{"compound": "Zr10Al3Sn3", "space_group": "P-62m", "method": "PBEsol", "theoretical band gap [eV]": 0.00}